First-principles data

| crystal | space group | system | functional | result |
|---|---|---|---|---|
| Ta2W3Mo3 | Pmm2, #25 | - | vdW-DF3-opt1 | density of electronic states g(E) within roughly 0.4 eV on either side of the Fermi level 0.480 states/eV per atom |
| Zn3Se2Te | P3m1, #156 | point defect Te_i (q = 0), 48-atom cell | DSH | calculated maximum bandgap in the neighbourhood of the Fermi energy 1.346 eV; calculated highest occupied to lowest unoccupied eigenvalue gap 1.346 eV |